Calculated properties

Within MACE-MPA-0+D3(BJ) (machine-learned potential), LiZn₂GaS₄ (I4̄2m) is found to have a formation energy of -1.0 eV/atom.